First-principles data

With HSE06-D3(BJ)//r2SCAN+rVV10, we obtain for the reaction Hf(SCH3)* + F* + CH3SH(g) → Hf(SCH3)2* + HF(g) at a top Hf atom (originally bonded to 6 F; already out on the surface, 6.3 Å from its lattice site) on F-terminated m-HfO<sub>2</sub>(-111) (18.3 F nm⁻²) (rebuilt surface structure, A<sub>cell</sub> = 1.31 nm²) (remark: not checked against measurements; includes a rearrangement of the surface; the surface has many rebuilt forms, and lower ones may exist; the surface is metastable, as it has a lower form) a reaction energy for uptake of the ligand of -0.26 eV.

Calculations on the reaction Al(tfac)* + F* + Htfac(g) → Al(tfac)2* + HF(g) (tfac = trifluoroacetylacetonate) at a top Al atom (originally bonded to 6 F) on six-coordinate site of α-AlF<sub>3</sub>(01-12) (A = 1.92 nm² per surface cell) with RPBE//r2SCAN+rVV10 (remark: not checked against measurements; a state may be metastable) yield a reaction energy for uptake of the ligand of 1.80 eV.

With rev-vdW-DF2//r2SCAN+rVV10, we obtain for the reaction HfH3* + F* + H2(g) → HfH4* + HF(g) at the added Hf atom (originally bonded to 6 F) on HfF<sub>4</sub>(100) with one added HfF<sub>4</sub> unit (A = 1.52 nm² per surface cell) (remark: not checked against measurements) a reaction energy for uptake of the ligand of 1.20 eV.